Calculated properties

compound & system & theory & work function at a coverage of 1.1 per nm² [eV] & Bader net charge per adsorbed species (mean) at 1.1/nm² [e] & work function at a coverage of 2.2 per nm² [eV] & Bader net charge per adsorbed species (mean) at 2.2/nm² [e] & work function at a coverage of 3.3 per nm² [eV] & Bader net charge per adsorbed species (mean) at 3.3/nm² [e] \\
\hline
CoAl(110) slab with Al/Co termination and a CH$_{3}$CH(CH$_{2}$)CH$_{3}$ adsorbate layer & 0.91 nm² cell & rev-vdW-DF2 & 4.35 & -0.59 & 3.95 & -0.61 & 3.73 & -0.64 \\